{"formula": "underdense amorphous InGaZnO4 of density 5.53 g/cm³", "case": "In atom (bonded to 6 O at 2.09 to 2.41 Å), pristine structure from quench run 2", "xc": "r2SCAN", "remark": "such values missed their lab check, which had only other elements; a learned potential made the glass", "QCC C_Q for In-115 [MHz]": 52, "electric-field-gradient (EFG) asymmetry η": 0.69}